Relaxed structures from a DFT study of these cases, among others:
- the reaction HBr(g) → HBr(surface, split or whole) on initially bare InP(110), after adsorbing 0.7 HBr per nm²
- the removal of one surface atom as InBr(g) on initially bare InP(110), after adsorbing 0.7 HBr per nm²
- the removal of one surface atom as In(g) on bare InP(110)
- the reaction HBr(g) → HBr(surface, split or whole) on initially bare InP(110), after adsorbing 2.0 HBr per nm²
- the removal of one surface atom as InBr(g) on initially bare InP(110), after adsorbing 2.0 HBr per nm²
- the removal of one surface atom as InBr3(g) on initially bare InP(110), after adsorbing 2.0 HBr per nm²
- the removal of one surface atom as PBr3(g) on initially bare InP(110), after adsorbing 2.0 HBr per nm²
- the reaction HBr(g) → HBr(surface, split or whole) on initially bare InP(110), after adsorbing 4.1 HBr per nm²

They can include metastable forms and reference structures, such as a clean host or a free molecule. Learned potentials proposed many of the starting structures, and made any amorphous part.

The surface at one coverage (BrHIn30P30), relaxed in r2SCAN+rVV10 with the first 24 atoms held:
62
Lattice="12.4857 0 0 0 11.7716 0 0 0 28" pbc="T T F"
P 2.082 1.655 2
P 6.243 1.657 2.001
P 10.404 1.655 2
P 2.081 7.543 2.002
P 6.243 7.545 2.001
P 10.405 7.543 2.002
In 0 0.414 2.65
In 4.163 0.413 2.651
In 8.323 0.413 2.651
In 0 6.3 2.651
In 4.162 6.301 2.651
In 8.323 6.301 2.651
In 2.083 2.927 4.23
In 6.243 2.928 4.231
In 10.403 2.927 4.23
In 2.08 8.813 4.234
In 6.243 8.815 4.232
In 10.406 8.813 4.234
P 0 4.403 4.308
P 4.162 4.407 4.311
P 8.323 4.407 4.311
P 0 10.293 4.313
P 4.161 10.292 4.313
P 8.325 10.292 4.313
In 0.007 0.001 6.403
In 8.332 0.008 6.386
P 2.08 1.506 6.384
P 6.237 1.482 6.36
P 10.409 1.5 6.389
In 0.005 5.881 6.391
In 4.155 5.908 6.391
In 8.325 5.91 6.386
P 2.071 7.397 6.391
P 6.241 7.405 6.402
P 10.417 7.388 6.382
In 4.142 11.768 6.412
In 6.227 2.998 8.409
P 8.328 10.251 8.441
In 10.417 2.927 8.533
P 0.02 4.381 8.459
P 4.141 4.43 8.483
P 8.338 4.406 8.461
In 10.432 8.797 8.539
P 0.009 10.308 8.498
P 4.147 10.323 8.49
In 2.104 2.88 8.56
In 2.095 8.812 8.553
In 6.198 8.814 8.58
In 8.505 0.317 10.113
In 0.01 6.28 10.111
In 8.324 6.312 10.112
In 0.028 0.428 10.177
In 4.156 6.333 10.158
P 6.214 1.367 10.398
In 3.943 0.052 10.551
P 2.065 1.711 10.817
P 10.429 1.693 10.81
P 2.06 7.547 10.789
P 6.258 7.539 10.805
P 10.416 7.527 10.765
H 6.36 2.232 11.51
Br 4.232 10.38 12.594

The surface at one coverage (Br3H3In30P30), relaxed in r2SCAN+rVV10 with the first 24 atoms held:
66
Lattice="12.4857 0 0 0 11.7716 0 0 0 28" pbc="T T F"
P 2.082 1.655 2
P 6.243 1.657 2.001
P 10.404 1.655 2
P 2.081 7.543 2.002
P 6.243 7.545 2.001
P 10.405 7.543 2.002
In 0 0.414 2.65
In 4.163 0.413 2.651
In 8.323 0.413 2.651
In 0 6.3 2.651
In 4.162 6.301 2.651
In 8.323 6.301 2.651
In 2.083 2.927 4.23
In 6.243 2.928 4.231
In 10.403 2.927 4.23
In 2.08 8.813 4.234
In 6.243 8.815 4.232
In 10.406 8.813 4.234
P 0 4.403 4.308
P 4.162 4.407 4.311
P 8.323 4.407 4.311
P 0 10.293 4.313
P 4.161 10.292 4.313
P 8.325 10.292 4.313
In 4.151 0 6.413
In 8.321 0.001 6.412
P 2.078 1.496 6.382
P 6.24 1.496 6.375
P 10.412 1.477 6.361
In 0.001 5.879 6.4
In 4.148 5.888 6.393
In 8.338 5.919 6.388
P 2.075 7.381 6.386
P 6.233 7.379 6.37
P 10.421 7.398 6.391
In 0.013 11.758 6.406
In 10.369 2.994 8.406
In 6.239 8.869 8.45
In 6.293 2.975 8.459
P 0.018 4.378 8.476
P 4.154 4.379 8.47
P 8.329 4.481 8.469
In 2.109 8.794 8.538
P 12.478 10.239 8.469
P 4.149 10.321 8.486
P 8.334 10.3 8.48
In 2.092 2.86 8.556
In 10.36 8.746 8.592
In 12.465 6.279 10.137
In 0.193 0.297 10.162
In 3.99 6.23 10.156
P 10.403 1.385 10.421
P 6.2 1.398 10.457
P 6.28 7.257 10.458
In 3.996 0.06 10.552
In 8.543 5.966 10.551
In 8.28 11.721 10.591
P 2.092 1.702 10.839
P 2.027 7.563 10.812
P 10.454 7.567 10.839
H 10.485 2.237 11.547
H 6.145 8.155 11.545
H 6.258 2.242 11.59
Br 8.361 4.247 12.415
Br 4.186 10.237 12.497
Br 8.368 10.275 12.622

The surface at one coverage (Br6H6In30P30), relaxed in r2SCAN+rVV10 with the first 24 atoms held:
72
Lattice="12.4857 0 0 0 11.7716 0 0 0 28" pbc="T T F"
P 2.082 1.655 2
P 6.243 1.657 2.001
P 10.404 1.655 2
P 2.081 7.543 2.002
P 6.243 7.545 2.001
P 10.405 7.543 2.002
In 0 0.414 2.65
In 4.163 0.413 2.651
In 8.323 0.413 2.651
In 0 6.3 2.651
In 4.162 6.301 2.651
In 8.323 6.301 2.651
In 2.083 2.927 4.23
In 6.243 2.928 4.231
In 10.403 2.927 4.23
In 2.08 8.813 4.234
In 6.243 8.815 4.232
In 10.406 8.813 4.234
P 0 4.403 4.308
P 4.162 4.407 4.311
P 8.323 4.407 4.311
P 0 10.293 4.313
P 4.161 10.292 4.313
P 8.325 10.292 4.313
P 2.081 1.481 6.366
P 6.242 1.481 6.366
P 10.404 1.481 6.366
In -0.001 5.877 6.411
In 4.161 5.881 6.414
In 8.323 5.881 6.415
P 2.079 7.365 6.367
P 6.242 7.367 6.366
P 10.405 7.365 6.367
In -0.001 11.768 6.415
In 4.161 11.767 6.415
In 8.323 11.767 6.415
In 2.08 8.83 8.45
In 6.242 8.83 8.45
In 10.405 8.83 8.45
In 2.08 2.944 8.45
In 6.242 2.944 8.45
In 10.404 2.944 8.45
P -0.001 4.408 8.482
P 4.161 4.409 8.483
P 8.323 4.409 8.483
P 0 10.295 8.483
P 4.161 10.294 8.483
P 8.323 10.294 8.483
P 2.081 1.391 10.486
P 6.243 1.39 10.486
P 10.404 1.391 10.486
P 2.08 7.276 10.486
P 6.242 7.277 10.486
P 10.404 7.276 10.486
In -0.001 5.829 10.602
In 4.161 5.829 10.603
In 8.322 5.83 10.603
In 0 11.715 10.603
In 4.162 11.715 10.603
In 8.323 11.715 10.603
H 2.082 2.232 11.621
H 6.243 2.232 11.621
H 10.404 2.232 11.621
H 2.079 8.118 11.622
H 6.242 8.119 11.622
H 10.405 8.118 11.622
Br -0.001 4.233 12.53
Br 4.161 4.234 12.532
Br 8.322 4.234 12.532
Br 4.16 10.12 12.533
Br 8.322 10.12 12.532
Br 12.484 10.121 12.533

The surface at one coverage (Br9H9In30P30), relaxed in r2SCAN+rVV10 with the first 24 atoms held:
78
Lattice="12.4857 0 0 0 11.7716 0 0 0 28" pbc="T T F"
P 2.082 1.655 2
P 6.243 1.657 2.001
P 10.404 1.655 2
P 2.081 7.543 2.002
P 6.243 7.545 2.001
P 10.405 7.543 2.002
In 0 0.414 2.65
In 4.163 0.413 2.651
In 8.323 0.413 2.651
In 0 6.3 2.651
In 4.162 6.301 2.651
In 8.323 6.301 2.651
In 2.083 2.927 4.23
In 6.243 2.928 4.231
In 10.403 2.927 4.23
In 2.08 8.813 4.234
In 6.243 8.815 4.232
In 10.406 8.813 4.234
P 0 4.403 4.308
P 4.162 4.407 4.311
P 8.323 4.407 4.311
P 0 10.293 4.313
P 4.161 10.292 4.313
P 8.325 10.292 4.313
P 6.217 1.454 6.307
In 8.319 0.022 6.375
P 2.087 1.45 6.357
P 10.405 1.468 6.359
In 0.034 5.864 6.423
In 4.142 5.891 6.413
In 8.331 5.923 6.395
P 2.086 7.407 6.404
P 6.223 7.385 6.386
P 10.442 7.357 6.362
In 0.001 11.75 6.425
In 4.151 11.713 6.477
In 6.238 3.06 8.245
P 8.338 10.166 8.31
In 10.359 2.925 8.433
P 12.483 4.319 8.45
In 2.092 2.856 8.469
P 4.119 4.398 8.486
P 8.333 4.446 8.455
In 6.16 8.84 8.499
In 10.469 8.779 8.472
In 2.13 8.885 8.512
P 0.008 10.307 8.516
P 4.178 10.415 8.682
H 8.342 10.978 9.461
Br 6.577 1.319 10.158
P 1.989 7.212 10.438
P 6.197 7.228 10.476
P 10.382 7.218 10.486
P 2.143 1.354 10.561
P 10.5 1.476 10.561
In 12.435 5.734 10.554
In 4.102 5.83 10.613
In 8.274 5.807 10.626
H 9.352 0.673 10.727
In 0.04 11.686 10.669
In 4.226 11.699 11.058
H 1.999 2.267 11.634
H 1.929 7.983 11.618
H 6.193 8.027 11.638
H 10.454 8.041 11.632
H 10.424 2.298 11.703
Br 8.2 10.002 11.925
Br 3.946 9.531 12.407
Br 8.26 4.193 12.515
Br 12.431 4.189 12.525
Br 3.998 4.336 12.608
Br 12.419 10.094 12.584
P 5.385 0.798 13.234
H 5.666 2.18 13.225
In 7.501 11.315 14.03
H 4.448 0.725 14.286
Br 9.37 1.156 14.382
Br 6.931 9.736 15.836

The surface at one coverage (Br12H12In30P30), relaxed in r2SCAN+rVV10 with the first 24 atoms held:
84
Lattice="12.4857 0 0 0 11.7716 0 0 0 28" pbc="T T F"
P 2.082 1.655 2
P 6.243 1.657 2.001
P 10.404 1.655 2
P 2.081 7.543 2.002
P 6.243 7.545 2.001
P 10.405 7.543 2.002
In 0 0.414 2.65
In 4.163 0.413 2.651
In 8.323 0.413 2.651
In 0 6.3 2.651
In 4.162 6.301 2.651
In 8.323 6.301 2.651
In 2.083 2.927 4.23
In 6.243 2.928 4.231
In 10.403 2.927 4.23
In 2.08 8.813 4.234
In 6.243 8.815 4.232
In 10.406 8.813 4.234
P 0 4.403 4.308
P 4.162 4.407 4.311
P 8.323 4.407 4.311
P 0 10.293 4.313
P 4.161 10.292 4.313
P 8.325 10.292 4.313
P 2.072 7.369 6.341
P 2.076 1.489 6.404
P 6.245 1.471 6.37
P 10.405 1.468 6.384
In 4.16 5.915 6.399
In 8.331 5.911 6.381
In 12.481 5.908 6.37
P 6.252 7.374 6.352
P 10.406 7.385 6.364
In 0.003 11.746 6.442
In 8.326 11.741 6.443
In 4.153 11.763 6.412
P 0.006 4.347 8.361
P 8.333 4.334 8.368
P 4.153 4.363 8.418
P 4.155 10.206 8.415
In 2.086 2.898 8.55
In 6.228 2.919 8.466
In 10.423 2.89 8.503
In 2.054 8.773 8.462
In 6.265 8.791 8.471
In 10.4 8.796 8.491
P 8.332 10.288 8.547
P 12.478 10.27 8.523
H 8.328 5.2 9.483
H 12.464 5.216 9.472
H 4.178 5.176 9.573
P 6.186 1.326 10.449
Br 2.08 7.137 10.368
Br 6.254 7.119 10.363
Br 10.369 7.173 10.422
In 4.118 11.598 10.502
In 8.377 0.025 10.606
P 2.098 1.362 10.595
P 10.446 1.507 10.641
In 12.465 11.714 10.62
H 6.09 2.153 11.591
Br 8.145 4.107 12.092
Br 0.159 4.415 12.069
Br 4.207 10.016 12.45
Br 4.04 4.452 12.636
In 10.537 3.073 12.703
Br 0.009 10.356 12.728
In 2.369 2.563 12.788
Br 8.302 10.545 12.788
H 7.252 7.697 13.19
H 5.512 6.885 13.938
H 5.428 0.706 14.077
P 4.099 1.094 14.338
H 10.865 0.151 14.463
In 7.761 5.227 14.527
P 6.695 7.465 14.476
P 10.134 1.341 14.627
H 8.809 0.907 14.792
Br 0.894 2.188 14.847
Br 10.353 5.024 14.829
H 3.585 11.712 14.951
H 4.302 1.918 15.462
Br 7.015 3.199 15.817
H 10.485 1.817 15.898
